DFT-PBE predicts that molybdenum has a density of electronic states g(E) within roughly 0.2 eV on either side of the Fermi level of 0.642 states/eV per atom, an average band velocity magnitude at EF of 7.876 10⁵ m/s, a GH of 120.0 GPa, a polycrystalline Young's modulus (Hill) of 311.9 GPa, an elastic stiffness constant C11 of 462.8 GPa and an elastic stiffness constant C12 of 156.6 GPa. In the lab, it shows a shear modulus of 120 GPa (bcc), a Young's modulus of 324 GPa (bcc), a C11 of 460 GPa (bcc, single crystal, 298 K) and a C12 of 168 GPa (single crystal, 298 K).

MACE-MPA-0 (machine-learned potential) gives AuNa5Sb2 [R-3m] a bulk modulus K of 24 GPa.